Calculations on the 193Ir Mössbauer spectrum of ZrRhIrIn (I-4m2) with DFT (r2SCAN) yield an isomer shift against Ir metal (Ir) of 0.08 mm/s.
With DFT (r2SCAN), we obtain for the 193Ir Mössbauer spectrum of V6IrPt (Pm-3) an isomer shift against Ir metal (Ir) of 2.38 mm/s and a quadrupole splitting (Ir) of 0.00 mm/s.
With DFT (r2SCAN), we obtain for 193Ir Mössbauer spectroscopy of rhombohedral SrIrInGa (R3m) an isomer shift against Ir metal (Ir) of 0.42 mm/s.
With DFT (r2SCAN), we obtain for 193Ir Mössbauer spectroscopy of cubic NbRhIrCu (F-43m) an isomer shift against Ir metal (Ir) of 0.58 mm/s and a quadrupole splitting (Ir) of 0.00 mm/s.
With DFT (r2SCAN), we obtain for 193Ir Mössbauer spectroscopy of tetragonal HfCrIr2 (P4/mmm) an isomer shift against Ir metal (Ir) of 0.90 mm/s.
With DFT (r2SCAN), we obtain for 193Ir Mössbauer spectroscopy of hexagonal Zr3RhIrAuZn3 (P-6) an isomer shift against Ir metal (Ir) of 1.82 mm/s.
With r2SCAN+rVV10, we obtain for the 193Ir Mössbauer spectrum of Ba4IrBr4 (C2/m) an isomer shift against Ir metal (Ir) of 2.83 mm/s.
With DFT (r2SCAN), we obtain for 193Ir Mössbauer spectroscopy of tetragonal Ti2Fe2IrPdAl2 (P-4m2) an isomer shift against Ir metal (Ir) of 1.08 mm/s.
Calculations on 193Ir Mössbauer spectroscopy of cubic TiIrPdCu (F-43m) with DFT (r2SCAN) yield an isomer shift against Ir metal (Ir) of 0.72 mm/s and a quadrupole splitting (Ir) of 0.00 mm/s.
With DFT (r2SCAN), we obtain for 193Ir Mössbauer spectroscopy of orthorhombic Ti4Mo3Ir (Pmmm) an isomer shift against Ir metal (Ir) of 1.48 mm/s.
With DFT (r2SCAN), we obtain for 193Ir Mössbauer spectroscopy of tetragonal SrLa2YIr (P4/mmm) an isomer shift against Ir metal (Ir) of 3.71 mm/s.
With DFT (r2SCAN), we obtain for the 193Ir Mössbauer spectrum of CoIrAl2 (P4/mmm) an isomer shift against Ir metal (Ir) of 0.10 mm/s.
Calculations on the 193Ir Mössbauer spectrum of RhIrAl2 (P4/mmm) with DFT (r2SCAN) yield an isomer shift against Ir metal (Ir) of -0.44 mm/s.
With DFT (r2SCAN), we obtain for the 193Ir Mössbauer spectrum of Ti6Ni5Ir (C2/m) an isomer shift against Ir metal (Ir) of 2.22 mm/s.
Calculations on 193Ir Mössbauer spectroscopy of orthorhombic Ti2RhIr (Cmmm) with DFT (r2SCAN) yield an isomer shift against Ir metal (Ir) of 1.55 mm/s.
Calculations on 193Ir Mössbauer spectroscopy of monoclinic K3Rh2IrSe6 (C2/m) with DFT (r2SCAN) yield an isomer shift against Ir metal (Ir) of -1.05 mm/s.
Calculations on 193Ir Mössbauer spectroscopy of cubic Cs2RbIrO6 (Fm-3m) with DFT (r2SCAN) yield an isomer shift against Ir metal (Ir) of 3.36 mm/s and a quadrupole splitting (Ir) of 0.00 mm/s.
Calculations on the 193Ir Mössbauer spectrum of VNiIr2 (P4/mmm) with DFT (r2SCAN) yield an isomer shift against Ir metal (Ir) of 0.94 mm/s.
With DFT (r2SCAN), we obtain for the 193Ir Mössbauer spectrum of Fe3Co4Ir (P4/mmm) an isomer shift against Ir metal (Ir) of 0.73 mm/s.
Calculations on 193Ir Mössbauer spectroscopy of cubic Sc2IrGa (Fm-3m) with DFT (r2SCAN) yield an isomer shift against Ir metal (Ir) of 1.50 mm/s and a quadrupole splitting (Ir) of 0.00 mm/s.
With DFT (r2SCAN), we obtain for 193Ir Mössbauer spectroscopy of tetragonal Ti5Mn4Ir (P4/mmm) an isomer shift against Ir metal (Ir) of 1.35 mm/s.
With r2SCAN+rVV10, we obtain for 193Ir Mössbauer spectroscopy of rhombohedral BaCaIrGa (R3m) an isomer shift against Ir metal (Ir) of 1.26 mm/s.
With DFT (r2SCAN), we obtain for the 193Ir Mössbauer spectrum of IrCuZn2 (Cmmm) an isomer shift against Ir metal (Ir) of -0.78 mm/s.
With DFT (r2SCAN), we obtain for the 193Ir Mössbauer spectrum of Sc4Ir2PtZn (R-3m) an isomer shift against Ir metal (Ir) of 1.75 mm/s.